First-principles data

r²SCAN run on rhombohedral Ni2Si3P3 (R-3, rhombohedral), (10-11)-oriented surface, treated as non-magnetic finished: γ_surf = 1.26 J/m^2
PBEsol run on orthorhombic Ta15C13 (Immm, orthorhombic), (001)-oriented surface finished: γ_surf = 1.72 J/m^2
r²SCAN run on orthorhombic NiTaP (Pnma, orthorhombic), (013)-oriented surface, treated as non-magnetic finished: γ_surf = 1.99 J/m^2
r2SCAN+rVV10 run on PbCdI4 (P21/c), (13-3) surface (remark: perhaps lowered by a distortion) finished: γ_surf = 0.18 J/m^2
LDA run on trigonal Rh5La6 (P-31m, trigonal), (11-21)-oriented surface finished: γ_surf = 1.09 J/m^2
r2SCAN+D4 run on hexagonal GaSiSe (P63mc, hexagonal), (11-26)-oriented surface finished: γ_surf = 0.99 J/m^2
r²SCAN run on cubic AlCuLaLi (F-43m, cubic), (110)-oriented surface finished: γ_surf = 0.89 J/m^2
r²SCAN run on monoclinic Re4Cr4Mo4Si23 (C2, monoclinic), (001)-oriented surface, treated as non-magnetic (remark: may be polar) finished: γ_surf = 2.07 J/m^2
r²SCAN run on Pt2Zn (P2/m), (113) surface finished: γ_surf = 1.53 J/m^2
r²SCAN run on triclinic Hf5U2Pa2P10 (P-1, triclinic), (001)-oriented surface finished: γ_surf = 1.43 J/m^2
r²SCAN run on Ni6TiO8 (Cmcm), (010) surface finished: γ_surf = 1.58 J/m^2
r2SCAN+rVV10 run on rhombohedral In2YTe4 (R-3m, rhombohedral), (0001)-oriented surface finished: γ_surf = 0.16 J/m^2
r²SCAN run on Ho2ScHfRe6Os2 (P3m1), (10-11) surface finished: γ_surf = 2.64 J/m^2
r²SCAN run on monoclinic TaZrMgLiN4 (C2, monoclinic), (22-1)-oriented surface finished: γ_surf = 1.19 J/m^2
r²SCAN run on monoclinic IrOsSiP7 (Pc, monoclinic), (110)-oriented surface (remark: may be polar) finished: γ_surf = 1.54 J/m^2
r²SCAN run on trigonal PbSiC2 (P3m1, trigonal), (20-21)-oriented surface (remark: may be polar) finished: γ_surf = 0.57 J/m^2
r²SCAN run on cubic Os2VSc (Fm-3m, cubic), (111)-oriented surface finished: γ_surf = 3.03 J/m^2
r2SCAN+U+rVV10 run on tetragonal TiO5S (P4/n, tetragonal), (111)-oriented surface finished: γ_surf = 0.77 J/m^2
r2SCAN+rVV10 run on Ni4Ge3Si (P21/m), (103) surface, no spin finished: γ_surf = 1.95 J/m^2
r²SCAN run on cubic Al4Cu3YO12 (Im-3, cubic), (100)-oriented surface finished: γ_surf = 3.26 J/m^2
r2SCAN+rVV10 run on cubic Tc2VGe (Fm-3m, cubic), (211)-oriented surface finished: γ_surf = 3.02 J/m^2
r²SCAN run on roquesite (InCuS2), (102)-oriented surface finished: γ_surf = 0.57 J/m^2
PBEsol run on Hf4ReZn3 (Pmmm), (121) surface finished: γ_surf = 2.13 J/m^2
r²SCAN run on SrAl2ThO6 (R32), (10-14) surface finished: γ_surf = 1.45 J/m^2